Calculated properties

β-Si$_{3}$N$_{4}$(0001) slab with 6.0 NH$_{2}$ and 6.0 NH surface sites per nm², reaction N-H* + TiF4 → N-TiF3* + HF (first ligand exchange), 1.50 nm² supercell / transition-state theory on rev-vdW-DF2//r2SCAN+rVV10 (remark: r2SCAN+rVV10 missed its lab check on barriers; the products lie above the transition state) / log_10 r for barrier crossing from the gas phase (r in s⁻¹ per unoccupied site, p = 1 Torr, T = 200 °C): -1.5 / log_10 r for barrier crossing from the gas phase (r in s⁻¹ per unoccupied site, p = 1 Torr, T = 300 °C): -0.9 / log_10 r for barrier crossing from the gas phase (r in s⁻¹ per unoccupied site, p = 1 Torr, T = 400 °C): -0.5 / common logarithm of the rate coefficient in s⁻¹ for reaction from the adsorbed state at T = 100 °C: -2.9 / common logarithm of the rate coefficient in s⁻¹ for reaction from the adsorbed state at T = 200 °C: 0.5 / common logarithm of the rate coefficient in s⁻¹ for reaction from the adsorbed state at T = 300 °C: 2.8
(CH3)2NNH2* dissociation into N(CH3)2* and NH2* on Ir(111) with 2.9 preadsorbed PF3 per nm², lateral cell area: 1.03 nm² / rev-vdW-DF2 / d$_{TS}$(N–N) of the breaking bond: 1.97 Å / magnitude of the imaginary frequency at the transition state in the rigid-slab approximation: 177 cm^-1 / net QTAIM charge on the adsorbate in the transition state: 0.10 e / zero-point vibrational energy correction to the forward reaction barrier: -0.10 eV
amorphous In-Zn oxide (In:Zn = 1:1), O atom (bonded to 4 In at 2.09 to 2.32 Å), defect-free, quenched sample 5 / LAK on r2SCAN geometries (remark: such values missed their lab check; a learned potential made the glass) / C_Q (e²qQ/h) of ¹⁷O: 2.35 MHz
gas-phase reaction Hf(CH3)2Cp2 + SiH(NH2)3 → HfH(CH3)2Cp + Si(NH2)3(cyclo[CHCHCHCHCH]), second reactant: a molecular model of a hydride on nitride; surface modeled: silicon nitride / ωB97X-D3(BJ) / Δ$_{r}$S(298 K, 1 bar): 52.0 J/(mol K) / ΔZPE of reaction: -16.6 kJ/mol
Sb2Te3, recoiling Te atom, tetradymite structure, bonded to 6 Sb, 140-atom cell at 0 K, at r2SCAN+rVV10's lattice, kicked about 3° off the line of one of its bonds, towards that neighbour, 3° from pointing at a bonded neighbour, 132° from the c axis, on a line that passes 0.2 Å from the Sb atom 3.2 Å ahead / r2SCAN molecular dynamics (remark: not checked against measurements; an atom ends near the limit at which its site counts as vacant) / E$_{d}$ (Frenkel defect, not necessarily of the primary knock-on atom): 8.69 eV
amorphous In-Ga-Zn oxide (In:Ga:Zn = 1:4:1), Zn atom (neighbours O at 1.92, 1.95 and 2.03 Å; nearest metal Ga at 2.56 Å; 2.07 Å from the defect) at an O vacancy with one H 3.7 Å away (charge 0; as H on metal; the missing O was bonded to 3 Ga; the metals nearest to the vacant site are Ga at 1.5 Å, Zn at 2.1 Å, Ga at 2.6 Å, Ga at 3.1 Å and In at 4.0 Å) / HSE06 on r2SCAN geometries (remark: not checked against measurements; a learned potential made the glass; the isotropic part lacks core polarization; this form is never the stable one in HSE06) / ⁶⁷Zn isotropic hf coupling: 259 MHz / smallest-magnitude principal value of the ⁶⁷Zn hyperfine tensor: 243 MHz / principal ⁶⁷Zn hyperfine coupling constant of intermediate magnitude: 248 MHz / principal ⁶⁷Zn hyperfine coupling constant of largest magnitude: 286 MHz
trimolybdenum silicide in Pm$\bar{3}$n, cubic, sodium impurity atoms dissolved, rich limits from the elemental reference phases or the onset of spontaneous vacancy formation, neglecting secondary compound phases / optB86b-vdW on r2SCAN geometries (remark: the same calculation in r2SCAN missed its lab check) / activation energy for Mo-vacancy-mediated diffusion at equilibrium under Mo-rich conditions, referenced to the most stable site: 4.53 eV / activation energy for Mo-vacancy-mediated diffusion at equilibrium under Si-rich conditions, referenced to the most stable site: 4.13 eV
the aqueous cleavage of the Al-As bond of Al(OH)2(H2O)-AsH2 (a cluster model of AlAs) by acid hydrolysis with H3O⁺, 3 further explicit waters, etchant at 1 mol/L, hydrolysis / PBE0-D3(BJ)/SMD//B3LYP-D4 (remark: this method missed its lab check; the change with temperature is unreliable; the metal has fewer neighbors than in many solids, so may react far more easily than its film; the metal may hold too few waters; ωB97M-V's barriers on metals are below measured ones) / lg(k/s⁻¹) per bond from Eyring theory at 80 °C and c(etchant) = 1 mol/L: 4.4 / lg(k/s⁻¹) per bond from Eyring theory at 160 °C and c(etchant) = 1 mol/L: 5.2
gaseous MnCp(CO)(NH3)⁺, sextet, cation of: ammine(carbonyl)(cyclopentadienyl)manganese / PBE0-D3(BJ)//ωB97X-D3(BJ) (remark: a ground state's spin is unsure) / electronic spin-state splitting E$_{quartet}$ − E$_{sextet}$: 0.25 eV
amorphous ternary oxide containing indium and zinc in a mole ratio of 2 to 1, O atom (bonded to 3 In and 1 Zn; 2.64 Å from the defect) at an O vacancy holding two H (charge 0; as two H on metals; the missing O was bonded to 2 In and 2 Zn; nearest metals Zn at 2.1 Å, In at 2.3 Å, In at 2.5 Å, In at 3.0 Å and Zn at 3.3 Å) / HSE06 on r2SCAN geometries (remark: such values missed their lab check; a learned potential made the glass; includes a lasting rearrangement of the glass) / C_Q (e²qQ/h) of ¹⁷O: 3.72 MHz
zinc blende AlN co-doped with 8.33% Sr and 8.33% Ge on the cation sites, stress-free, Al$_{40}$Sr$_{4}$Ge$_{4}$N$_{48}$ SQS supercell, one configuration / r2SCAN+rVV10 (remark: not checked against measurements) / ΔE relative to wurtzite: 27.1 meV per formula unit
dimolybdenum carbide in Pbcn, orthorhombic, Ga diffusing by the vacancy mechanism, substituting for Mo, with an Mo vacancy partner, cell setting a < c < b, rich conditions bounded by the elemental phases or by spontaneous vacancy formation, other compounds neglected / optB86b-vdW on r2SCAN geometries (remark: the same calculation in r2SCAN missed its lab check; diffusion in real samples may be far faster) / diffusion activation energy at the equilibrium vacancy concentration under Mo-rich conditions: 5.24 eV / diffusion activation energy at the equilibrium vacancy concentration under C-rich conditions: 4.96 eV
NbC in Fm-3m, Hf migration by the vacancy mechanism, on Nb's site, paired with a vacancy of Nb / PBEsol on r2SCAN geometries (remark: not checked against measurements; the ideal crystal is unstable in this method) / solute–vacancy binding enthalpy at 0 K (positive when the pair is bound): -0.04 eV
bare amorphous InGaZnO4, one impact of a neutral 5 eV Cl atom, incident along the normal, aimed at a point 0.1 Å from the highest In atom, on a line that passes 1.69 Å from O at the top and 0.10 Å from In 1.2 Å below the top, slab at 0 K, at the moment of the greatest force on the projectile / RPBE on r2SCAN geometries (remark: not checked against measurements; one trajectory, not a mean; a learned potential made the glass) / relative potential energy (reference: substrate at rest, projectile far from the surface): 3.89 eV
gaseous PbS, name: lead monosulfide / binary-encounter-Bethe (BEB) theory on G0W0 levels//ωB97X-D3(BJ) (remark: not checked against measurements; too low, as an outer core shell is left out) / total electron impact ionisation cross-section at 10 eV: 0.597 Å² / total electron impact ionisation cross-section at 12 eV: 2.05 Å² / total electron impact ionisation cross-section at 15 eV: 3.85 Å² / total electron impact ionisation cross-section at 20 eV: 6.14 Å² / total electron impact ionisation cross-section at 30 eV: 8.57 Å² / total electron impact ionisation cross-section at 50 eV: 9.52 Å²
4H-silicon carbide, substitutional Ir impurity at the Si site, 4H polytype, charge 0, spin 1/2, on the hexagonal site of Si, about Cs symmetry, nucleus: Si with 4 C at 1.88 to 1.90 Å, 3.1 Å from the atom with the most spin, mean of 2 alike / HSE06 (remark: the isotropic part lacks core polarization) / ²⁹Si principal hyperfine coupling constant (smallest in magnitude): -11.1 MHz / ²⁹Si hyperfine parameter A$_{2}$ (principal values ordered by magnitude): -11.5 MHz / ²⁹Si principal hyperfine coupling constant of largest magnitude: -13.7 MHz